When the reaction HfCl4 → HfCl3* + Cl* at a full inhibitor layer of butylsilane (bound by SiH3(nBu) → SiC4H10* + H2; 6.3 per nm²), less one molecule per cell, on bare Ru(0001) (1.57 nm² cell) is calculated with optB88-vdW//r2SCAN+rVV10 (remark: not checked against measurements; the inhibitors move aside, over an unknown barrier; the reference layer relaxed to a lower form; the top may be a constrained point on the way into the layer), the apparent barrier (transition state vs. separated reactants) is 2.17 eV and the transition-state energy difference between the inhibited and uninhibited surfaces (inhibited − uninhibited, each at its best site) is 4.41 eV.
We ran rev-vdW-DF2//r2SCAN+rVV10 on the reaction [C6H13BO2]* + Ru(tmm)(CO)3 → [C6H13BO2]Ru(tmm)(CO)2* + CO (Ru(tmm)(CO)3 = tricarbonyl(trimethylenemethane)ruthenium) at a full inhibitor layer of pinacolborane (bound by HBpin → HBpin*; 2.2 per nm²) on bare TiN(100) (1.78 nm² cell) (remark: not checked against measurements; a structure isn't fully relaxed; from a constrained structure, not a true saddle; other bonds change too) and found that its apparent barrier (transition state vs. separated reactants) is 3.69 eV and its energy barrier with respect to the adsorbed state is 4.02 eV.
We ran ωB97M-V//r2SCAN+rVV10 on the reaction Ru(tmm)(CO)3 → Ru(tmm)(CO)2* + CO (Ru(tmm)(CO)3 = tricarbonyl(trimethylenemethane)ruthenium) at a full inhibitor layer of butanethiol (bound by BuSH + F* → C4H9S* + HF; 4.2 per nm²) on amorphous HfO2 with 6.7 F per nm² (1.19 nm² cell) (remark: not checked against measurements; a higher saddle may lie on the way; a surface atom is drawn up, over an unknown barrier; an unconfirmed saddle; one patch of a glass that a learned potential made; the slab has a lower form) and found that its apparent barrier (transition state vs. separated reactants) is 2.31 eV, its energy barrier with respect to the adsorbed state is 3.07 eV and its transition-state energy difference between the inhibited and uninhibited surfaces (inhibited − uninhibited, each at its best site) is 1.56 eV.
We ran rev-vdW-DF2//r2SCAN+rVV10 on the reaction Mo(CO)6 → Mo(CO)5* + CO* at a full inhibitor layer of (dimethylamino)dimethyl(octyl)silane (bound by SiMe2(nOct)(NMe2) → SiC11H26N* + CH3*; 1.3 per nm²) on bare W(110) (1.48 nm² cell) (remark: not checked against measurements; the inhibitors move aside, over an unknown barrier; the top may be a constrained point on the way into the layer) and found that its apparent barrier (transition state vs. separated reactants) is 0.08 eV and its transition-state energy difference between the inhibited and uninhibited surfaces (inhibited − uninhibited, each at its best site) is 4.92 eV.
We ran optB88-vdW//r2SCAN+rVV10 on the reaction Ru(EtCp)2 → C14H17Ru* + H* (by C-H scission; Ru(EtCp)2 = bis(ethylcyclopentadienyl)ruthenium) at a full inhibitor layer of 1,2-ethanedithiol (bound by ethanedithiol → C2H5S2* + ½ H2; 6.1 per nm²), less one molecule per cell, on clean copper (111) surface (cell footprint 1.48 nm²) (remark: not checked against measurements; the inhibitors move aside, over an unknown barrier; the reference layer relaxed to a lower form) and found that its apparent barrier (transition state vs. separated reactants) is 0.90 eV, its energy barrier with respect to the adsorbed state is 1.95 eV, its transition-state energy difference between the inhibited and uninhibited surfaces (inhibited − uninhibited, each at its best site) is 0.73 eV and its reaction energy with the products still adsorbed, referenced to the separated reactants is 0.69 eV.
When the reaction Mo(NMe2)3* + H2 → MoH(NMe2)2* + HNMe2 on methylated amorphous SiO2 (a model of SiOCH), with 2.8 Si-CH3 and 1.4 OH per nm², carrying the product of O-H* + Mo(NMe2)4 → O-Mo(NMe2)3* + HNMe2 (cell footprint 1.45 nm²) is calculated with r2SCAN+rVV10 (remark: not checked against measurements; one patch of a glass that a learned potential made; the reference surface isn't in its lowest form; the reference surface relaxed to a lower form; the slab may have a lower form), the apparent barrier (transition state vs. separated reactants) is 0.90 eV.